First-principles data

## Langmuir–Hinshelwood step HI* + O* → OH* + I* on Al-terminated NiAl(100)
r2SCAN+rVV10//rev-vdW-DF2 results
remark: the same calculation in rev-vdW-DF2 missed its lab check; probably too high; no saddle, as the path falls straight to the products; the top lies below the separated reactants or products
proposed-path barrier height with the reactants adsorbed far apart as the zero of energy: -0.28 eV